At the PBE0-D3(BJ)//ωB97X-D3(BJ) level, gaseous Fe(iPr-amd)⁻ (quintet, anion of: (N,N'-diisopropylacetamidinato)iron) (remark: the triplet is spin-contaminated, so the true gap may differ much) shows a ΔE(quintet → triplet) excluding zero-point energy of 0.63 eV. At the r²SCAN level, B-doped SiGe (F-43m, 7.3×10²⁰ cm⁻³, 3.12% of Ge sites substituted) (ordered alloy, periodic dopants in charge state q = 0, undoped lattice parameters from r2SCAN, w/o SOC) (remark: not checked against measurements) shows an energy of the L-point electron valley measured from the conduction-band edge, without doping of 0.421 eV and a dopant-induced change in the L-valley offset from the conduction band edge of -0.014 eV. According to RPBE on rescaled PBEsol geometries, adsorbed atomic S on the (111) surface of Ni (space group Fm-3m) (unreconstructed, with the B step (close-packed, with a triangular microfacet), on the vicinal (332) surface with terraces 11.3 Å wide, one S per 7.3 Å of step) (remark: not checked against measurements) has an E_terrace − E_step (total energies at the most stable site of each kind, positive if the step is preferred) of 0.24 eV, a change in step formation energy per unit length when S moves from a terrace site to a step site of -32 meV/Å, a log10 enrichment factor of the preferred step site over the preferred terrace site from dilute-limit Boltzmann statistics at 25 °C of 4.0, a log10 enrichment factor of the preferred step site over the preferred terrace site from dilute-limit Boltzmann statistics at 200 °C of 2.5 and a log10 enrichment factor of the preferred step site over the preferred terrace site from dilute-limit Boltzmann statistics at 400 °C of 1.8. At the ωB97M-V//ωB97X-D3(BJ) level, the gas-phase dissociation Sn(allyl)Cl3⁺ (rearranged) → Sn(allyl)Cl2⁺ (rearranged) + Cl (remark: not checked against measurements) shows a reaction energy for dissociation at 0 K of 1.74 eV. According to PBEsol on r2SCAN geometries, the midpoint of the slip by 1/6[11-2] on (111) in a random fcc Cu0.5Pd0.5 alloy (without segregation) (remark: not checked against measurements) has a GSFE of 194 mJ/m². At the DD-PBE0 on HSE06 geometries level, the F-H pair (Fᵢ–Hᵢ) in low quartz (SiO₂) (charge +1, spin 1/2, about C1 symmetry, nucleus: Si with 4 O at 1.60 to 1.81 Å and 1 F at 1.63 Å, 1.81 Å from the atom with the most spin) (remark: HSE06, which gave the structure, may spread the hole too far) shows an integrated spin magnetization in the atom's Voronoi volume of -0.010 electrons. At the GGA-PBEsol level, the Σ49 (9-14)[11-2] symmetric tilt grain boundary in bcc Ta (remark: not checked against measurements; may depend on the cell's size) shows a work of separation into two free surfaces of 4.38 J m⁻². According to HSE, the Sn-O pair (Sn_Ga–Oᵢ) in indium gallium zinc oxide (InGaZnO₄) (space group P2/m) (Ga and Zn ordered in rows, charge 0, spin 1/2, about C1 symmetry, nucleus: O with 1 Ga at 1.96 Å and 3 In at 2.14 to 2.32 Å, 2.38 Å from the atom with the most spin) (remark: this charge is never the stable one) has an atomic p spin population ρ_p (PAW sphere) of 0.080 electrons. At the r2SCAN with a full core hole level, an O atom (neighbours Ga at 1.83 Å (which has 4 O), In at 2.19 Å (6 O), In at 2.24 Å (6 O), Zn at 2.33 Å (5 O)) in a-In–Ga–Zn–O with cation ratio In:Ga:Zn = 4:2:3 (no defects, quench #3, broadening = 1 eV, energy calibrated to expt. ZnO peak) (remark: such values missed their lab check; a learned potential made the glass) shows an O K-edge absorption onset at a cross section of 0.25 Mb of 532.14 eV, a spectral centroid E_c of the oxygen K-edge absorption in the range 528 to 548 eV of 538.15 eV, a 1st peak energy in O K-XANES (of 2 peaks) of 534.2 eV and an O K-edge NEXAFS peak energy (2nd peak out of 2) of 536.9 eV. According to PBEsol on r2SCAN geometries, the mean line of the regular Si atoms 3 to 5.5 Å from the metal in the amorphous SiO2 in a stack of Ru(0001)/a-SiO₂/Ru(0001) MIM structure with 1.1 added oxygen atoms per nm² (remark: one small model of the interface; the frozen core made Si's shifts 12% too large in test molecules) has a std. dev. over atoms of the initial-state Si 2p BE shift of 0.17 eV. At the rev-vdW-DF2 with HSE06 band edges level, Pt at an interstitial site (Ptᵢ) in hexagonal BN (atoms exchanged with reservoirs of the pure elements) (remark: a lower state may be missing; not checked against measurements) shows a formation energy (E_F = E_g/2) of 3.91 eV and an equilibrium charge state for a mid-gap Fermi level of 0.00 e. According to r2SCAN+rVV10, the reaction Si-H* + HfCl4 → Si-Cl* + HfHCl3 (ligand's swap with surface hydrogen) on H-covered Si(100)-(2×1) at 1 ML (one H per dimer atom) (A = 1.18 nm² per surface cell) (remark: not checked against measurements) has a barrier height referenced to the adsorbed state of 1.15 eV, a relative energy of the transition state (zero = separated reactants) of 0.71 eV, an activation energy of the reverse reaction starting from the adsorbed products of 0.20 eV and a max(E_j − E_i) over all states i and later states j of the reaction path, including the desorbed state of 1.65 eV. According to HSE06 on r2SCAN geometries, an O atom (neighbours In at 2.07 Å (which has 5 O), In at 2.08 Å (4 O), In at 2.19 Å (6 O); 2.3 Å from the defect) at an O vacancy holding one H (charge +1; as H on metal; the missing O was bonded to 2 In and 1 Ga; nearest metals Ga at 1.8 Å, In at 2.2 Å, In at 2.4 Å, Ga at 3.4 Å and Zn at 3.5 Å) in a-In–Ga–Zn–O with cation ratio In:Ga:Zn = 3:1:2 (remark: such values missed their lab check; a learned potential made the glass) has a ¹⁷O quadrupole coupling constant (C_Q) of 5.42 MHz and an electric field gradient asymmetry parameter of 0.30. At the rev-vdW-DF2 level, NO adsorbed on an aluminum-terminated γ-TiAl(110) slab shows a minimum adsorbate–surface N–Al distance of 1.92 Å, a minimum adsorbate–surface N–Ti distance of 1.97 Å, a minimum adsorbate–surface O–Al distance of 1.88 Å, a minimum adsorbate–surface O–Ti distance of 2.14 Å and a N–O bond distance in the adsorbate of 1.44 Å. According to r2SCAN+rVV10, Pt adatom on free-standing 1L 1H-MoSe₂ with one top-face Se atom exchanged for O (as-landed position, atom supplied from below) (remark: this method missed its lab check) has a height above the mid-plane of the sheet of -2.80 Å. At the GGA-PBEsol level, the step along [010] on the Al-terminated (100) surface of Ni-Al compound NiAl (space group Pm3̄m) (unreconstructed single-layer step, vicinal (301) surface, terrace width 8.6 Å, most stable edge termination in PBEsol at mid-range chemical potentials, lowest-coordinated atom 8-fold Al, deficit of 0.5 Al atoms per period relative to bulk plus terraces) (remark: such dipoles came out smaller than the few measured ones) shows a step-edge dipole p_step per unit cell along the step (positive if the work function drops) of -0.161 D.